Calculated properties

Task: estimate the HSE result for interstitial H near the a-Al2O3/a-SiO2 interface (4.3 Å into the amorphous SiO2 from interface 2, bonded to 1 O at charge +1, bonded to 1 Si at charge -1) (remark: one site in one model; a metastable level; its rebonding leaves an atom further out short of a bond; the H stays a proton, with its electrons on the stack's own atoms; this method missed its lab check).
Answer: ε(0/-1) − E_VBM, a-Al2O3 3.54 eV, thermodynamic transition level (0/-1), energy below the conduction band minimum of amorphous Al2O3 1.90 eV, ε(0/-1) − E_VBM, a-SiO2 4.03 eV and thermodynamic transition level (0/-1), energy below the conduction band minimum of amorphous SiO2 3.44 eV